{"compound": "CsK2TlCl4", "space_group": "P2/m", "system": "+0.8% biaxial strain in the (001) plane", "method": "DFT (r2SCAN)", "longest distance from Tl to its first shell of neighbours [Å]": 3.298, "strain normal to the (001) plane [%]": -0.949}